DFT results

ordered Mg0.5Zn0.5O (R-3m), -3% [0001] uniaxial strain | CHGNet 0.3.0 (machine-learned potential) | elastic strain energy: 5.651 meV per atom | uniaxial stress (+ tensile, − compressive): -5.904 GPa
Al2O6SrTi (Imm2), ε_biax = -2% in the (010) plane | rigid-ion Morse (force field) | elastic strain energy: 9.152 meV per atom | average in-plane normal stress (+ tensile, − compressive): -7.139 GPa
Cu2Zn (I4/mmm), ε_biax = +1% in the (001) plane | revPBE (remark: doubtful) | elastic strain energy: 0.264 meV per atom
ordered BaZr0.5Ti0.5O3 (P4/mmm), ε_biax = -1.5% in the (001) plane | PET-OMAD-S+D3(BJ) (machine-learned potential) | elastic strain energy: 7.124 meV per atom | average in-plane normal stress (+ tensile, − compressive): -5.898 GPa
AlCNbTi (P-3m1), +2.4% [0001] uniaxial strain | PET-OMAD-S (machine-learned potential) | elastic strain energy: 5.596 meV per atom | uniaxial stress (+ tensile, − compressive): 5.513 GPa
PdPtS2Se2, freestanding sheet, uniaxial strain of +2.25% parallel to the shortest primitive vector | DFT-PBEsol | elastic strain energy: 4.142 meV per atom | uniaxial stress (tension positive): 1.194 N/m
ordered Ga0.75Al0.25P0.75As0.25 (Cm), +2.4% biaxial strain parallel to (001), zero out-of-plane strain | PET-OMAD-S+D3(BJ) (machine-learned potential) | elastic strain energy: 12.44 meV per atom | average in-plane normal stress (+ tensile, − compressive): 3.896 GPa
β′-MoO3, ε_biax = +0.5% in the (001) plane | DFT-PBEsol | elastic strain energy: 0.170 meV per atom | average in-plane normal stress (+ tensile, − compressive): 0.365 GPa